{"compound": "gaseous SeMe(NCO)⁺", "system": "doublet, cation of: (isocyanato)(methyl)selenium", "method": "ωB97X-D3(BJ)", "Se(center)–C(ligand) distance [Å]": 1.911, "distance between the selenium and nitrogen atoms [Å]": 1.756, "angle C-Se-N [deg]": 97}
{"compound": "gaseous SeMeI", "method": "PBE0-D3(BJ)", "Se-C bond distance, center to ligand [Å]": 1.941, "Se-I bond distance, center to ligand [Å]": 2.504, "q(Se) of the central atom, IAO [e]": 0.09, "q_Bader(Se), central atom [e]": 0.11}
{"compound": "gaseous SeEtCl⁻", "system": "doublet, anion of: chloro(ethyl)selenium", "method": "ωB97X-D3(BJ)", "Se(center)–C(ligand) distance [Å]": 1.945, "distance between the selenium and chlorine atoms [Å]": 2.839, "angle C-Se-Cl [deg]": 84}
{"compound": "gaseous SeMe(NEtMe)", "method": "PBE0-D3(BJ)", "Se-C bond distance, center to ligand [Å]": 1.951, "Se-N bond distance, center to ligand [Å]": 1.843, "q(Se) of the central atom, IAO [e]": 0.29, "q_Bader(Se), central atom [e]": 0.45}
{"compound": "gaseous Se(iPr)⁻", "system": "singlet, anion of: isopropylselenium", "method": "ωB97X-D3(BJ)", "Se(center)–C(ligand) distance [Å]": 1.967}
{"compound": "gaseous SeMe(NHMe)", "method": "PBE0-D3(BJ)", "Se-C bond distance, center to ligand [Å]": 1.950, "Se-N bond distance, center to ligand [Å]": 1.833, "q(Se) of the central atom, IAO [e]": 0.30, "q_Bader(Se), central atom [e]": 0.46}
{"compound": "gaseous SeMe(SH)⁻", "system": "doublet, anion of: methyl(sulfanyl)selenium", "method": "ωB97X-D3(BJ)", "distance between the selenium and carbon atoms [Å]": 1.951, "distance between the selenium and sulfur atoms [Å]": 2.823, "angle C-Se-S [deg]": 88}
{"compound": "gaseous SeEtCl", "method": "PBE0-D3(BJ)", "Se-C bond distance, center to ligand [Å]": 1.944, "Se-Cl bond distance, center to ligand [Å]": 2.165, "q(Se) of the central atom, IAO [e]": 0.25, "q_Bader(Se), central atom [e]": 0.38}
{"compound": "gaseous Se(iPr)Cl", "method": "PBE0-D3(BJ)", "Se-C bond distance, center to ligand [Å]": 1.961, "Se-Cl bond distance, center to ligand [Å]": 2.166, "q(Se) of the central atom, IAO [e]": 0.23, "q_Bader(Se), central atom [e]": 0.35}